{"compound": "RaCuB2O5", "space_group": "C2", "system": "neutral Cu interstitial, 27-atom cell", "method": "PBEsol+SOC", "remark": "doubtful", "net spin magnetic moment per cell [μ_B]": 1.984}
{"compound": "AgCN₄H₄", "space_group": "P1̄", "system": "V_H[0] (site 4 of 4), supercell of 40 atoms", "method": "r2SCAN+D3(BJ)", "net spin magnetic moment per cell [μ_B]": 1}
{"compound": "MnTiVSe4", "space_group": "P1", "system": "Mg substituting for Ti, 1 in 4", "method": "r2SCAN+rVV10", "net spin magnetic moment per cell [μ_B]": 0.000, "maximum local spin moment [μ_B]": 4.450}
{"compound": "YPb₂SbO₆", "space_group": "C2/m", "system": "Y_Sb[0], supercell of 40 atoms", "method": "r2SCAN+rVV10", "net spin magnetic moment per cell [μ_B]": 2, "maximum local spin moment [μ_B]": 0.321}
{"compound": "MnPd₁₄Ga", "space_group": "P4/mmm", "system": "Cd_Pd (site 2 of 5), site fraction 1/28", "method": "AM05", "remark": "doubtful", "net spin magnetic moment per cell [μ_B]": 10.54}
{"compound": "BaAl₂Ti₂O₈", "space_group": "P3̄", "system": "Ge_Al, site fraction 1/4", "method": "HLE16", "net spin magnetic moment per cell [μ_B]": 1.001, "maximum local spin moment [μ_B]": 0.938}
{"compound": "Sr₆Sn₂O", "space_group": "P2₁/c", "system": "V_Sr[0] (site 3 of 3), supercell of 36 atoms", "method": "PBEsol+D3", "remark": "doubtful: the moment doesn't fit the electron count, so bands are partly filled on this k-mesh", "net spin magnetic moment per cell [μ_B]": 1.591, "maximum local spin moment [μ_B]": 0.184}
{"compound": "Hf₂SnGeO₈", "space_group": "Pmmm", "system": "N_O (next to 1 Hf and 2 Sn), site fraction 1/24", "method": "mTASK", "net spin magnetic moment per cell [μ_B]": 1, "maximum local spin moment [μ_B]": 0.663}
{"compound": "Rb₄AuICl₂", "space_group": "P2/m", "system": "V_Au[0], supercell of 32 atoms", "method": "LDA", "remark": "doubtful: the moment doesn't fit the electron count, so bands are partly filled on this k-mesh", "net spin magnetic moment per cell [μ_B]": 0.715, "maximum local spin moment [μ_B]": 0.067}
{"compound": "hexagonal CrSi₂", "system": "Zn_Si, site fraction 1/18", "method": "r2SCAN+rVV10", "net spin magnetic moment per cell [μ_B]": 1.962, "maximum local spin moment [μ_B]": 0.610}
{"compound": "α-TeO₂", "space_group": "P4₁2₁2", "system": "Bi_Te, site fraction 1/8", "method": "PBEsol", "remark": "doubtful", "net spin magnetic moment per cell [μ_B]": 0.498, "maximum local spin moment [μ_B]": 0.034}
{"compound": "L12 CrPt3", "space_group": "Pm-3m", "system": "Bi substituting for Cr, 1 in 8", "method": "BEEF-vdW", "remark": "doubtful", "net spin magnetic moment per cell [μ_B]": 20}
{"compound": "chalcopyrite CuBSe₂", "system": "W_Cu, site fraction 1/8", "method": "r²SCAN", "net spin magnetic moment per cell [μ_B]": 0.998, "maximum local spin moment [μ_B]": 0.496}
{"compound": "antifluorite Mg₂Ge", "system": "Hf_Mg, site fraction 1/16", "method": "AM05", "remark": "doubtful", "net spin magnetic moment per cell [μ_B]": 0.005}
{"compound": "Mg₃BN₃", "space_group": "P4/mmm", "system": "V_Mg[0] (4-fold site), supercell of 56 atoms", "method": "r2SCAN+rVV10", "net spin magnetic moment per cell [μ_B]": 2, "maximum local spin moment [μ_B]": 0.314}
{"compound": "Sr₂Mn₂OSe₂F₂", "space_group": "I4/mmm", "system": "Bi_Se, site fraction 1/8", "method": "r2SCAN+rVV10", "remark": "doubtful", "net spin magnetic moment per cell [μ_B]": 0.111, "maximum local spin moment [μ_B]": 4.106}
{"compound": "InGa3Al2As6", "space_group": "P1", "system": "neutral As vacancy (site 6 of 6), 24-atom cell", "method": "vdW-DF2", "remark": "doubtful", "net spin magnetic moment per cell [μ_B]": 0.186, "maximum local spin moment [μ_B]": 0.023}
{"compound": "RhIrB₂O₆", "space_group": "R3̄", "system": "Pt_Ir, site fraction 1/4", "method": "PBEsol+SOC", "net spin magnetic moment per cell [μ_B]": 0.979, "maximum local spin moment [μ_B]": 0.418, "maximum absolute local orbital moment [μ_B]": 0.087}
{"compound": "K2NiF4-type Ca2SiO4", "space_group": "I4/mmm", "system": "Cu substituting for Ca, 1 in 10", "method": "r2SCAN+D3(BJ)-ATM", "net spin magnetic moment per cell [μ_B]": 1, "maximum local spin moment [μ_B]": 0.585}
{"compound": "MnHgC₄N₄Se₄", "space_group": "P1", "system": "P_Se, site fraction 1/8", "method": "r2SCAN+rVV10", "remark": "doubtful: the run may have ended in a false, metastable or unconverged electronic or spin state", "net spin magnetic moment per cell [μ_B]": 11}
{"compound": "In2Al2P3As", "space_group": "Cm", "system": "Sn substituting for As, 1 in 4", "method": "r²SCAN", "remark": "doubtful: the moment doesn't fit the electron count, so bands are partly filled on this k-mesh", "net spin magnetic moment per cell [μ_B]": 0.632, "maximum local spin moment [μ_B]": 0.097}
{"compound": "cubic ZrV₂O₇", "space_group": "Pa3̄", "system": "Br_O (next to 1 V), site fraction 1/28", "method": "r²SCAN", "net spin magnetic moment per cell [μ_B]": 1, "maximum local spin moment [μ_B]": 0.636}
{"compound": "In₅Ga₂As₇", "space_group": "R3m", "system": "V_As[0] (site 3 of 7), supercell of 42 atoms", "method": "r2SCAN+D3(BJ)-ATM", "remark": "doubtful: the moment doesn't fit the electron count, so bands are partly filled on this k-mesh", "net spin magnetic moment per cell [μ_B]": 0.556, "maximum local spin moment [μ_B]": 0.060}
{"compound": "Sc5Al3N8", "space_group": "P4mm", "system": "neutral N vacancy (site 5 of 6), 32-atom cell", "method": "PBEsol", "remark": "doubtful: the moment doesn't fit the electron count, so bands are partly filled on this k-mesh", "net spin magnetic moment per cell [μ_B]": 0.503, "maximum local spin moment [μ_B]": 0.047}
{"compound": "Na₂TlSbI₆", "space_group": "R3", "system": "V_I[0] (site 2 of 2), supercell of 30 atoms", "method": "PBEsol", "net spin magnetic moment per cell [μ_B]": 1, "maximum local spin moment [μ_B]": 0.439}
{"compound": "HfFe2Ge", "space_group": "Fm-3m", "system": "neutral Hf vacancy, 32-atom cell", "method": "PBEsol+SOC", "net spin magnetic moment per cell [μ_B]": 19.95, "maximum local spin moment [μ_B]": 2.048, "maximum absolute local orbital moment [μ_B]": 0.060}
{"compound": "GaSF", "space_group": "Pnnm", "system": "As_S, site fraction 1/8", "method": "LDA", "net spin magnetic moment per cell [μ_B]": 1, "maximum local spin moment [μ_B]": 0.307}
{"compound": "CsRb₂OsO₄", "space_group": "I4̄m2", "system": "Rh_Os, site fraction 1/4", "method": "HISS", "net spin magnetic moment per cell [μ_B]": 5, "maximum local spin moment [μ_B]": 1.625}
{"compound": "thortveitite-type Sc₂Ge₂O₇", "system": "Ti_Sc, site fraction 1/6", "method": "r2SCAN+D3(BJ)-ATM", "net spin magnetic moment per cell [μ_B]": 1, "maximum local spin moment [μ_B]": 0.697}
{"compound": "Fe₃Sn", "space_group": "P6₃/mmc", "system": "Mn_Sn, site fraction 1/6", "method": "HSE06", "remark": "doubtful: the cells may differ in a second way, such as a distortion that only some of them made, so their differences needn't come from the stated change", "net spin magnetic moment per cell [μ_B]": 57.09, "maximum local spin moment [μ_B]": 4.147}
{"compound": "zinc-blende MgSe", "space_group": "F-43m", "system": "Hf substituting for Mg, 1 in 27", "method": "LDA", "remark": "doubtful: the moment doesn't fit the electron count, so bands are partly filled on this k-mesh", "net spin magnetic moment per cell [μ_B]": 1.736, "maximum local spin moment [μ_B]": 0.823}
{"compound": "Mg₄CuO₅", "space_group": "I4/mmm", "system": "Ag_Cu, site fraction 1/5", "method": "HSE06", "net spin magnetic moment per cell [μ_B]": 5, "maximum local spin moment [μ_B]": 0.788}